Calculated properties

compound  symmetry  system  functional  mean transverse normal strain [%]
BiSbTe3  P3m1  +1.5% uniaxial strain along [11-20]  r²SCAN+D3(BJ)  -0.516
HfTiO4  I-4m2  +1% uniaxial strain along [001]  DFT-PBEsol  -0.305
BaHfNi4Al6  P6/mmm  -1% uniaxial strain along [1-100]  DFT-PBEsol  0.338
ordered In0.5Ga0.5AlO3  R3  ε_[11-20] = +1.5%, uniaxial  DFT-PBEsol  -0.418